Calculated properties

DFT-r2SCAN predicts that an interstitial rhenium atom (Reᵢ) in Ta₂C (P3̄m1, no. 164) has a Bader charge of Re of -1.69 e, a magnetic moment of Re of 0 μB, a relaxation volume of 23.4 Å³, a shortest Re-Ta distance of 2.43 Å and a shortest Re-C distance of 2.43 Å.

r2SCAN+rVV10 gives single Re atom on free-standing monolayer 1H-MoSe₂ with a V_MoSe6 vacancy complex (one Mo and its six Se neighbours missing) (at the site where it adsorbs) a Bader charge of Re of 0.05 e, a Hirshfeld moment of Re of 0.17 μB, a net spin moment of 1 μB, a shortest Re-Se distance of 2.46 Å and a shortest Re-Mo distance of 2.58 Å.

DFT-r2SCAN predicts that substitutional Re on the W site in amorphous W₂C (average over sites) (remark: a learned potential made the glass) has a Bader charge of Re of 0.26 e, a Bader volume of Re of 15.4 Å³, a magnetic moment of Re of 0 μB and a distance from Re to its nearest atom of 2.12 Å.